DFT results

At the ωB97X-D3(BJ) level, the pre-reaction complex of the gas-phase protolysis InCl$_3$ + HN(CH$_3$)$_2$ → In(N(CH$_3$)$_2$)Cl$_2$ + HCl (multiplicity = 1) shows a length of the In–Cl bond that is cleaved in the reaction of 2.32 Å, an In-Cl MBO (bond broken on reaction) of 0.97, a length of the H–N bond that is cleaved in the reaction of 1.02 Å, a H-N MBO (bond broken on reaction) of 0.95, a d(In–N) for the bond formed by the reaction of 2.25 Å and a Mayer bond order for the indium–nitrogen bond established in the course of the reaction of 0.43.